Sr$_{2}$AsCl (space group #166)
functional: HSE06
calculated bandgap energy: 2.00 eV

NaAlSiP$_{2}$ (space group #156), temperature: 300
functional: Boltzmann equation in PET-MAD, on a structure that the potential relaxed and DFT didn't
coherence (tunnelling) conductivity normalised to total κ$_{L}$ at 300 K (BTE, MLIP force constants): 1 %
fraction of the scattering of heat-carrying phonons arising from four-phonon (4ph) processes at 300 K in a Boltzmann transport calculation with a machine learning interatomic potential (MLIP): 14 %
κ-weighted median phonon MFP (MLIP, BTE, 300 K): 15.3 nm

Na$_{2}$WO$_{4}$ (space group #227)
functional: PBE0
calculated lowest direct bandgap: 7.45 eV
mass per unit volume: 5.11 g/cm3

BiSBr (space group #129)
functional: r²SCAN+rVV10
mass per unit volume: 5.88 g/cm3
energy of cohesion: 2.87 eV/atom
experiment: BiSBr (Pnma): density 6.83 g/cm³ (298 K, X-ray)

SrMgBiSb (space group #129)
functional: r2SCAN
spectral width of the transparent region above the lowest plasmon frequency: 0.00 eV
spectral bandwidth of optical hyperbolicity: 1.41 eV
CIE 1976 a,b chroma: 15
L* value: 57
a* (CIE 1976 L*a*b*): 1
color coordinate b*: -15

Tl$_{2}$CuNbSe$_{4}$ (space group #5)
functional: a calculation of effective masses (r²SCAN on HSE06's structure, without spin-orbit coupling)
m$_{h}$* along the lightest direction: 1.11 m₀
maximum eigenvalue of the hole effective-mass tensor: 4.77 m₀
splitting between the top two valence bands at the VBM: 0.39 eV
smallest vertical gap to the next band up among states near the conduction band edge: 0.49 eV
minimum energy spacing between the highest and second-highest valence bands near the band edge: 0.25 eV
average effective mass of the heavier carrier (r2SCAN): 1.54 m₀

Ta$_{2}$MoRe (space group #225)
functional: r2SCAN
intrinsic resistivity at 300 K: 4.5 μΩ-cm

RbCuS (space group Cmcm)
functional: HSE06
volume: 35.4 Å³/atom

NaLiBi$_{2}$ (space group #123)
functional: phonons alone in PBEsol, at 300 K
electron MFP at 300 K: 7.5 nm

SrNbO$_{2}$N (space group #108)
functional: a switching path (energies and Berry phases in r²SCAN)
ideal polarisation reversal field: 10.0 MV/cm

LiTe$_{2}$ (space group #139)
functional: r²SCAN+rVV10
net spin moment: 0.00 Bohr magnetons per atom

Li$_{2}$CdTl (space group #225)
functional: r2SCAN
calculated bandgap energy: 0.00 eV

Sr$_{2}$AlSbO$_{6}$ (space group #139)
functional: r2SCAN
formation energy from the elements: -2.77 eV/atom

Y$_{3}$InN (space group #221)
functional: r2SCAN
ħω_p (r²SCAN): 3.14 eV
300 K resistivity of 8-nm-wide square nanowires calculated with the r²SCAN functional: 54.3 μΩ-cm
ρ$_{ph}$(77 K) from Ziman's formula with r2SCAN: 3.23 μΩ-cm
temperature coefficient of the phonon-limited resistivity at 300 K in r2SCAN: 0.388 % per K
electron transport lifetime τ$_{tr}$ at 300 K (Drude model, r2SCAN): 19.7 fs
ratio of the largest to the smallest principal resistivity calculated with r2SCAN: 1

Cs$_{2}$HfF$_{6}$ (space group #164)
functional: PBE0
calculated lowest direct bandgap: 10.15 eV
mass per unit volume: 5.02 g/cm3

Ba$_{2}$SrNbO$_{5}$(OH) (space group #4)
functional: HSE06
calculated bandgap energy: 5.04 eV

PbGe$_{2}$Se$_{3}$ (space group #36)
functional: r²SCAN+rVV10
mass per unit volume: 6.45 g/cm3
E$_{hull}$ (compound itself excluded from the hull): 47 meV per atom
energy of cohesion: 3.56 eV/atom

Cs$_{4}$BaI$_{6}$ (space group #71)
functional: r2SCAN
ε$_{inf}$: 3.23

Ag$_{3}$O (space group #162)
functional: r²SCAN, from the Fermi surface
mean intraband plasma frequency: 1.75 eV

TiNb$_{2}$Cd (space group #216)
functional: anisotropic Eliashberg theory in PBEsol
critical temperature within the anisotropic Migdal–Eliashberg formalism: 5.3 K

CsNaSe (space group #194), element: Na
functional: r²SCAN+rVV10, harmonic
lowest Γ-point optical phonon frequency (r2SCAN, negative if imaginary): 46 cm⁻¹
r2SCAN frequency of the highest-lying Γ phonon before the LO-TO correction: 199 cm⁻¹
lowest cell-doubling phonon frequency (r2SCAN, negative if imaginary): -9 cm⁻¹
largest-magnitude imaginary frequency in the r2SCAN phonon spectrum (shown as negative, 0 if none): -9 cm⁻¹
upper limit of the r2SCAN phonon spectrum: 230 cm⁻¹

cubic Rb$_{2}$KInF$_{6}$
functional: HSE06, of the electrons alone, at long wavelengths
birefringence: 0.000
refractive index n: 1.400

Na3SbSeS3 (space group R3m)
functional: r2SCAN
net spin moment: 0.00 Bohr magnetons per atom

KCrTe (space group P4/nmm)
functional: r²SCAN+rVV10
splitting between the top two valence bands at the VBM: 0.00 eV
smallest vertical gap to the next band up among states near the conduction band edge: 0.78 eV
minimum energy spacing between the highest and second-highest valence bands near the band edge: 0.00 eV